compound & symmetry & case & method & remark & surface formation energy [J/m^2] \\
\hline
Ge2 La1 Rh1 & Cmcm & (001) surface, film thickness 6.5 Å & r2SCAN & - & 1.12 \\
Mn1 P1 Rh1 & Pnma & (001) surface, film thickness 3.5 Å & HSE06 & doubtful: it includes the strain energy of another functional's geometry & 1.27 \\